According to r²SCAN+rVV10, Cl7Fr3Hg2 (No. 139) has a calculated minimum direct band gap of 2.03 eV, a calculated band-gap energy (incl. SOC) of 0.83 eV and a calculated direct gap E_g,dir with spin-orbit coupling included of 1.90 eV. At the HSE level, Rb5S6U (No. 12) shows a calculated minimum direct band gap of 0.29 eV. At the HSE level, C5H5Cl2Ru (C2/c) shows a calculated minimum direct band gap of 2.21 eV and a calculated band-gap energy (incl. SOC) of 2.20 eV. At the HSE level, As2BaGa2 (No. 10) shows a calculated minimum direct band gap of 0.54 eV and a calculated band-gap energy (incl. SOC) of 0.53 eV. According to HSE, F2InOW (No. 123) has a calculated minimum direct band gap of 0.43 eV. At the HSE level, Cs2H6Pd (No. 225) shows a calculated minimum direct band gap of 4.39 eV and a calculated band-gap energy (incl. SOC) of 4.38 eV. According to HSE, HMgPSr (No. 166) has a calculated minimum direct band gap of 2.91 eV and a calculated band-gap energy (incl. SOC) of 2.30 eV. According to HSE, GeO4Pd (No. 12) has a calculated minimum direct band gap of 3.41 eV and a calculated band-gap energy (incl. SOC) of 3.12 eV.